First-principles data

| crystal | symmetry | system | theory | remark | result | observed |
|---|---|---|---|---|---|---|
| AlB2-type TiB2 | P6/mmm | -4.5% biaxial strain in the (0001) plane | GGA-PBEsol | doubtful | phonon-limited resistivity along the c axis at room temperature 4.902 micro-ohm cm; electron-phonon coupling constant λ 0.093 | unstrained TiB2 (P6/mmm): resistivity = 6.5 μΩ cm (single crystal, along c, 293 K) |
| gamma-CuTi-type ZrAg | - | - | r²SCAN | doubtful | phonon-limited resistivity along the c axis at room temperature 18.14 micro-ohm cm; electron-phonon coupling constant λ 0.281 | - |
| B11 TiAg | P4/nmm, No. 129 | - | r²SCAN | doubtful | phonon-limited resistivity along the c axis at room temperature 14.95 micro-ohm cm; electron-phonon coupling constant λ 0.149 | - |
| AlB2-type ZrB2 | P6/mmm | at 10 GPa | GGA-PBEsol | doubtful | phonon-limited resistivity along the c axis at room temperature 4.890 micro-ohm cm | ZrB2 (AlB2 type, P6/mmm) at ambient pressure: resistivity = 9.2 μΩ cm (293 K) |